compound	space group	system	method	nearest-neighbour Ga–Si distance, charge state 0 [Å]	displacement of Ga from the lattice site in charge state 0 [Å]	nearest-neighbour Ga–Si distance, charge state -1 [Å]	displacement of Ga from the lattice site in charge state -1 [Å]
4H-SiC	P63mc	Ga on C's site, on the 2b site with 4 Si neighbours at a mean 1.88 Å	DD-RSH-CAM	2.16	0.05	2.15	0.00